DFT results

Zn2Y (Fe6ZnBaO11)
functional: r²SCAN+U
DOS effective mass m_d* of the conduction band: 2.7 m₀
electron effective density of states (Nc) at room temperature: 1.1e+20 cm⁻³
separation between the lowest conduction band and the next one of the same spin: 0.00 eV
spin splitting between the conduction band edges: 0.43 eV
effective mass (holes): 4.6 m₀
m*_DOS,h: 3.6 m₀

BiGaBa (P63mc)
functional: r²SCAN+rVV10
Drude plasma frequency: 1.30 eV
root-mean-square Fermi velocity: 5.32 ×10⁵ m/s
λ × ρ_0: 157 ×10⁻¹⁶ Ω m²
minimum plasma energy ħω_p: 0.96 eV
highest plasma frequency ω_p in any direction: 1.44 eV
resistivity scaling figure of merit ρλ for the best axis: 129 ×10⁻¹⁶ Ω m²

AlScY2O (P4/mmm)
functional: r2SCAN meta-GGA
O quadrupolar coupling magnitude: 0.548 MHz
highest NQR transition frequency for O: 0.164 MHz

TiMn7Ca7SrO24 (R3m)
functional: r²SCAN+U
magnetization M: 0.07 μ_B/atom

Al2SrGe2O8 (P-3)
functional: r2SCAN meta-GGA
hole effective mass m_h* in the (001) plane: 7.3 m₀

BeRaSiO4 (Cm)
functional: r2SCAN meta-GGA
⟨V_Bader⟩(Ra): 28.4 Å³
⟨V_Bader⟩(Be): 1.3 Å³
⟨V_Bader⟩(Si): 2.8 Å³
⟨V_Bader⟩(O): 16.3 Å³

Ta3Cr8In (P3m1)
functional: r2SCAN meta-GGA
number of 5p electrons per indium atom in filled states: 2.4
E_F-referenced center of mass of the occupied In 5p partial DOS: -3.44 eV

Fe7B3 (P63mc)
functional: r2SCAN meta-GGA
fractional change in magnetic moment per fractional change in volume: 0.74
bulk modulus under hydrostatic loading: 215 GPa

C8H13F2N3O3S (P21)
functional: r²SCAN + SOC
r2SCAN band gap with spin-orbit coupling: 3.19 eV

La4PtSe2S (P2/m)
functional: r²SCAN+rVV10
⟨V_Bader⟩(La): 22.8 Å³
⟨V_Bader⟩(Pt): 34.8 Å³
⟨V_Bader⟩(Se): 32.9 Å³
⟨V_Bader⟩(S): 28.8 Å³

Rb2H2Cl3F (Fmm2)
functional: r²SCAN + SOC
spin-splitting energy ΔE (VB): 0.00 meV
energy separation of the spin-split conduction bands: 0.00 meV

Rb2TaSeCl5 (I4mm)
functional: r²SCAN+rVV10
⟨q_Bader⟩(Rb): 0.87 e
⟨q_Bader⟩(Ta): 2.37 e
⟨q_Bader⟩(Se): -0.77 e
⟨q_Bader⟩(Cl): -0.67 e

Cs3CuHf2Te10 (P-1)
functional: HSE06 hybrid DFT
computed bandgap energy: 1.75 eV

Al3Zr3Si2 (P-62m)
functional: r2SCAN meta-GGA
⟨q_Bader⟩(Zr): 1.27 e
⟨q_Bader⟩(Al): 0.32 e
⟨q_Bader⟩(Si): -2.39 e

Ba2Ga4SnGe3 (P-4m2)
functional: r2SCAN meta-GGA
number of 5p electrons per barium atom in filled states: 5.9
E_F-referenced center of mass of the occupied Ba 5p partial DOS: -14.24 eV
number of 4s electrons per gallium atom in filled states: 1.3
E_F-referenced center of mass of the occupied Ga 4s partial DOS: -6.43 eV
number of 4p electrons per gallium atom in filled states: 2.1
E_F-referenced center of mass of the occupied Ga 4p partial DOS: -3.98 eV

SrLaMg2Ni (P4/mmm)
functional: r2SCAN meta-GGA
EFG V_zz (Sr): 1.19 ×10²¹ V/m²
EFG asymmetry parameter η at the Sr site: 0.00
Sr quadrupolar coupling magnitude: 8.79 MHz
highest NQR transition frequency for Sr: 1.46 MHz
EFG V_zz (La): 4.01 ×10²¹ V/m²
EFG asymmetry parameter η at the La site: 0.00